Simulation summary

| crystal | space group | system | theory | remark | result | experimental value |
|---|---|---|---|---|---|---|
| GaSiO3 | P-31m | - | DFT (r2SCAN) | - | density 4.24 g/cm³; energy above competing phases 59 meV/atom; cohesive energy 5.67 eV/atom | - |
| BaPd₅ | No. 191 | - | DFT (r2SCAN) | - | volume 19.3 Å³/atom | - |
| SnP₂Se₆ | No. 146 | - | hybrid DFT (HSE06) | - | formation energy -0.22 eV/atom | - |
| Ba₃Er₄O₉ | No. 155 | - | r2SCANh | 4f levels left out | calculated least direct gap 4.63 eV; calculated band gap with spin-orbit coupling 4.61 eV | - |
| La₂CoGaO₆ | No. 148 | - | DFT (r2SCAN) | - | formation energy -2.77 eV/atom | - |
| SmAsTe | Pnma | (101) surface | r2SCAN+rVV10 | - | surface energy 0.88 J/m2 | - |
| GeP₂Se₆ | No. 146 | - | HSE06 with spin-orbit coupling where it matters, at 300 K | - | density-of-states mass of the holes in HSE06 3.50 mₑ | - |
| Li7Nb8O24 | P1 | - | DFT (r2SCAN) | - | shear modulus 65 GPa; Young's modulus 162 GPa | - |
| beta-ZrMo₂O₈ | - | - | r2SCAN+rVV10 | - | electrons' distance to the next band at their edge 0.23 eV; holes' least distance to the next band, among the states near their edge 0.00 eV; hole mass in the lightest direction 2.30 mₑ; hole mass in the heaviest direction 5.66 mₑ; distance from the holes' edge to the other spin's 0.00 eV; holes' distance to the next band at their edge 0.06 eV | - |
| Tb₄RuTe | No. 62 | (1 0 3) slab | DFT (r2SCAN) | - | surface energy 0.83 J/m2 | - |
| rhombohedral LaCuO₃ | - | - | DFT (r2SCAN) | - | shear modulus 69 GPa; Young's modulus 183 GPa | - |
| La₄Ga₆O₁₅ | No. 46 | - | DFT-PBEsol | - | largest longitudinal piezoelectric stress coefficient 0.84 C/m²; hydrostatic piezoelectric coefficient 1.4 pC/N; least principal strain coefficient in a field along the polar axis -0.7 pC/N | - |
| CdZn₄Se₅ | No. 82 | - | HSEsol | - | electronic permittivity 6.19; lowest optical vibration at Γ 67 cm⁻¹; highest vibration at Γ, with the longitudinal shift 250 cm⁻¹ | - |
| Mg₂MnGa₃ | No. 63 | - | DFT (r2SCAN) | - | bulk modulus 63 GPa | - |
| Fe₈Ni | No. 139 | (3 1 0) slab | DFT (r2SCAN) | - | work function 4.03 eV | - |
| Ca₃(BO₃)₂ | No. 58 | - | DFT (r2SCAN) | - | formation energy -3.12 eV/atom | Ca3(BO3)2 (R-3c): formation enthalpy -3429.1 kJ/mol (298 K) |
| Ca₂InN | No. 63 | - | r2SCAN+rVV10 | - | mean ε2 of the transitions between bands from 800 to 2500 nm 19.5; mean absorption of a small sphere in water from 700 to 1350 nm 5.5 μm² per μm³; mean absorption of a small sphere in water from 400 to 700 nm 22.5 μm² per μm³ | - |
| Be₄Te₃Se | No. 115 | temperature: 300, carriers: electrons, doping: 19 | r2SCAN's bands with HSE06's correction to the gap (with spin-orbit coupling) | - | calculated band gap with spin-orbit coupling 2.33 eV | - |
| CaCu₂SiSeS₃ | No. 8 | - | DFT (r2SCAN) | - | bulk modulus 66 GPa | - |
| TiVSnC | P63mc | - | DFT (r2SCAN) | - | volume 14.2 Å³/atom | - |
| DyAgTe₂ | No. 113 | - | DFT (r2SCAN) | - | electron mass in the lightest direction 0.29 mₑ; electron mass in the heaviest direction 0.77 mₑ; electrons' distance to the next band at their edge 0.28 eV; electrons' least distance to the next band, among the states near their edge 0.03 eV; distance from the electrons' edge to the other spin's 0.00 eV; hole mass in the lightest direction 0.38 mₑ | - |
| Fe₇Ni | No. 229 | - | DFT (r2SCAN) | - | volume 11.6 Å³/atom | - |
| Nb₃Se₂ | No. 139 | - | vdW-DF-cx | - | formation energy -0.63 eV/atom | - |
| Na₃TeF | No. 221 | - | Boltzmann equation in r2SCAN | - | share of the lattice thermal conductivity that is tunnelling between modes at 300 K by the Boltzmann equation in r2SCAN 12.40 %; ratio of the best direction's lattice thermal conductivity to the worst's at 300 K by the Boltzmann equation in r2SCAN 1.00; lattice thermal conductivity in its worst direction at 300 K by the Boltzmann equation in r2SCAN 1.77 W/(m K); mean width of the phonons, as a share of their frequency, at 300 K by the Boltzmann equation in r2SCAN 4.96 %; mean lattice thermal conductivity in r2SCAN at 300 K 1.77 W/(m K) | - |
| V₂AlB₆ | No. 191 | - | DFT (r2SCAN) | - | highest vibration at Γ, without the longitudinal shift 939 cm⁻¹; lowest optical vibration 166 cm⁻¹; root-mean-square frequency of the vibrations 547 cm⁻¹ | - |
| InTaO3 | C2/m | - | hybrid DFT (HSE06) | - | magnetic moment 0.00 μB/atom | - |
| Au₂GeO₃ | No. 36 | (4 0 1) slab | DFT (r2SCAN) | perhaps lowered by a distortion | surface energy 0.49 J/m2 | - |
| Ba₂SeO₅ | No. 62 | - | DFT (r2SCAN) | - | calculated Kane energy of the transition across the least direct gap 0.00 eV | - |
| Sc₃HfN₄ | No. 65 | - | Ziman's formula (on r2SCAN's electron-phonon coupling, with PBEsol's spin-orbit correction) | - | rise of the phonon-limited resistivity with temperature at 300 K in r2SCAN, with any correction for spin-orbit coupling 0.525 % per K | - |
| PtBe₂ | No. 70 | - | the Boltzmann equation for a metal (r2SCAN, scaled by Ziman's formula, with PBEsol's spin-orbit correction) | - | phonon-limited resistivity at 77 K by Ziman's formula in r2SCAN, with any correction for spin-orbit coupling 2.02 μΩ cm | - |
| LuPtP | No. 187 | - | DFT (r2SCAN) | - | formation energy -1.42 eV/atom | - |
| Ga₂SnTe | No. 122 | - | r2SCAN+rVV10, harmonic | - | lowest phonon among the waves that double the cell (negative if imaginary) by r2SCAN 37 cm⁻¹; highest phonon at Γ without the LO shift by r2SCAN 245 cm⁻¹; lowest optical phonon at Γ (negative if imaginary) by r2SCAN 48 cm⁻¹; mean phonon frequency by r2SCAN 134 cm⁻¹; zero-point energy by r2SCAN 24.9 meV per atom; ratio of the lowest phonon gap's upper edge to its lower (1 if there is no gap) by r2SCAN 1.1 | - |